First-principles data

At the r2SCAN level, Sc₃AsS₃ (space group Pm3̄m) shows a net magnetization of 0.00 μ_B/atom. According to HSE06, Sr₃PbSe₄ (space group Pm3̄m) has a calculated Eg of 1.79 eV. According to DD-RSH-CAM with spin-orbit coupling, AlTe (space group P63/mmc) has a calculated DD-RSH-CAM minimum direct gap minus fundamental gap of 1.56 eV. According to r2SCAN, MnFeH₄ (space group P1) has a shear modulus of 48 GPa and a Young's modulus (Y) of 118 GPa. According to r2SCAN+rVV10, the (403̄) Co₂Ta₄Se₁₃ surface (space group C2/m) (non-spin-polarized) has a specific surface energy of 0.27 J m-2. According to r2SCAN, the (0001) BaCa₂H₆ surface (space group P6̄2m) has a specific surface energy of 0.46 J m-2. According to r2SCAN+U+rVV10, Cr11O15Cl3 (space group R-3) has an energy barrier for interlayer sliding of 0.94 meV/Å^2. At the r2SCAN level, TiCu₂Al₂Si₃P₈ (space group P4̄) shows a volume per atom of 18.9 A^3/atom. According to r2SCAN+rVV10, the (100) Li₂CaSiO₄ surface (space group I4̄2m) has a VBM depth below vacuum (semi-local functional) of 8.00 eV and an electron affinity (semilocal DFT) of 1.79 eV. According to r2SCAN+rVV10, Ti₂ON₂ (space group P1) has a formation energy per atom of -2.20 eV per atom. According to r2SCAN+rVV10, SbO(AsO₄) (space group P4/n) has an incompressibility of 118 GPa. According to HSE06, Mg₃WO₆ (space group R3) has a calculated Eg^dir of 5.01 eV and a calculated band gap with SOC of 4.73 eV. According to r2SCAN, the (112) Ta₃₅WN₁₈ surface (space group Cm) has a specific surface energy of 3.08 J m-2. According to r2SCAN, TiO₂ (space group I4/mmm) has a mean specific surface energy of the Wulff polyhedron of 0.63 J m-2, a dominant facet family's share of the equilibrium crystal shape (ECS) area of 75 %, a flatness of the Wulff construction of 1, an elongation of the Wulff polyhedron of 1.82, a Wulff crystal sphericity of 0.82 and a formation energy at a particle size of 5 nm of -3.214 eV per atom. In the lab, TiO2 (rutile, P42/mnm) shows a mean surface energy of 2.2 J/m² (calorimetry). At the r2SCAN level, NaY12Zr2MoO24 (space group R-3) shows a formation energy per atom of -3.62 eV per atom. According to HSE06, Na₂Ir(OH)₆ (space group P1̄) has a calculated Eg^dir of 2.19 eV. At the r2SCAN+rVV10 level, La3ScO (space group Pm-3m) shows a specific surface energy of the easiest face in its most favourable termination of 1.06 J m-2 and a work function of the most stable termination of the lowest-energy surface of 2.81 eV. At the r2SCAN+rVV10 level, MgCd3TeS3 (space group P3m1) shows a volume per atom of 26.6 A^3/atom. At the r2SCAN level, Mn₄FeSb₄ (space group C2/m) shows a formation energy per atom of -0.11 eV per atom. At the r2SCAN+rVV10 level, ordered NaMg₂In₀.₈Ga₀.₂Te₄ (space group I4̄) shows a volume per atom of 35.0 A^3/atom. According to r2SCAN, MnHf₃Ti₇WO₂₄ (space group P1) has a volume per atom of 11.6 A^3/atom. According to r2SCAN, ordered Sr₀.₅Ca₀.₅O₂ (space group C2) has a volume per atom of 13.5 A^3/atom. At the r2SCAN+rVV10 level, La2SnS5 (space group Pbam) shows a volume per atom of 22.5 A^3/atom. According to r2SCAN+U, V₃(PO₄)₂ (space group Cmc2₁) has an incompressibility of 101 GPa. At the r2SCAN+U level, LiMg₃Ti₇SiO₁₆ (space group P1) shows a shear modulus of 71 GPa and a Young's modulus (Y) of 184 GPa. At the r2SCAN level, NbS2Br2 (space group C2/m) shows a volume per atom of 25.9 A^3/atom. According to r2SCAN, CaAg₃F₆ (space group C2/m) has a maximum local moment m_max of 0.35 Bohr magnetons, a saturation magnetization of 0.00 T and a min(E_non-FM) − EFM of -3.3 meV per magnetic atom. At the HSE06 level, Pb₃TiO₅ (space group P2₁) shows a net magnetization of 0.00 μ_B/atom. According to r2SCAN, Y2CoSe (space group Cmcm) has a formation energy per atom of -1.07 eV per atom. According to r2SCAN+rVV10, Cu₃SiTe₄ (space group I4̄2m) has a shear modulus of 22 GPa and a Young's modulus (Y) of 59 GPa. According to r2SCAN, Pd₁₀AgAu₅In₂Sn₂ (space group C2/m) has a volume per atom of 16.6 A^3/atom. At the r2SCAN level, the (112) surface of Mg2HgAs2 (space group Ibca) (remark: perhaps lowered by a distortion) shows a specific surface energy of 0.58 J m-2.